* amorphous In-Zn-O with In:Zn = 2:1, two interstitial H from a split H2 (charge 0): DFT-r2SCAN (remark: not checked against measurements; a learned potential made the glass; with the core hole its sign may differ) initial-state O 1s binding-energy shift (averaged over the O other than a hydroxyl's within 4 Å of the defect, relative to the same atoms without it, mean over 4 sites) 0.00 eV, initial-state O 1s binding-energy shift (averaged over the O other than a hydroxyl's within 4 Å of the defect, relative to the same atoms without it, lowest of 4 sites) -0.03 eV, initial-state O 1s binding-energy shift (averaged over the O other than a hydroxyl's within 4 Å of the defect, relative to the same atoms without it, highest of 4 sites) 0.05 eV, scatter (1σ) of the initial-state O 1s binding-energy shift (among 4 sites, each averaged over the O other than a hydroxyl's within 4 Å of the defect, relative to the same atoms without it) 0.04 eV
* amorphous In-Zn-O with In:Zn = 5:1, O atom (bonded to 4 In; 3.57 Å from the defect) at an O vacancy (charge +2; the missing O was bonded to 3 In; nearest metals In at 2.2 Å, In at 2.4 Å, In at 2.7 Å, Zn at 2.9 Å and In at 3.4 Å): DFT-r2SCAN (remark: not checked against measurements; a learned potential made the glass; without the cell's charged background, about 0.2 eV higher per unit of positive charge; with the core hole its sign may differ) initial-state O 1s binding-energy shift (relative to its element's mean in the defect-free film) 0.21 eV, initial-state O 1s binding-energy shift (relative to the same atom without the defect) 0.10 eV
* amorphous In-Ga oxide (In:Ga = 2:1), O atom (bonded to 3 In and 1 Ga; 3.64 Å from the defect) at interstitial H (charge -1; as a hydroxyl; nearest metals In at 2.5 Å, In at 2.7 Å, In at 2.7 Å, In at 2.7 Å and In at 2.8 Å): DFT-r2SCAN (remark: not checked against measurements; a learned potential made the glass; metals trap two of the electrons, and in HSE06 such forms are almost never as stable as charge +1; includes a lasting rearrangement of the glass; without the cell's charged background, about 0.2 eV higher per unit of positive charge; with the core hole its sign may differ) initial-state O 1s binding-energy shift (relative to its element's mean in the defect-free film) 0.50 eV, initial-state O 1s binding-energy shift (relative to the same atom without the defect) -0.25 eV
* low-density a-InGaZnO<sub>4</sub> (ρ = 5.24 g/cm³), O atom (bonded to 1 In, 1 Ga and 2 Zn; 3.43 Å from the defect) at interstitial H (charge -1; as a hydroxyl; nearest metals Zn at 2.5 Å, Zn at 2.6 Å, In at 2.8 Å, Ga at 2.9 Å and Zn at 3.1 Å): DFT-r2SCAN (remark: not checked against measurements; a learned potential made the glass; the structure isn't a minimum in HSE06; metals trap two of the electrons, and in HSE06 such forms are almost never as stable as charge +1; without the cell's charged background, about 0.2 eV higher per unit of positive charge; with the core hole its sign may differ) initial-state O 1s binding-energy shift (relative to its element's mean in the defect-free film) 0.19 eV, initial-state O 1s binding-energy shift (relative to the same atom without the defect) -0.11 eV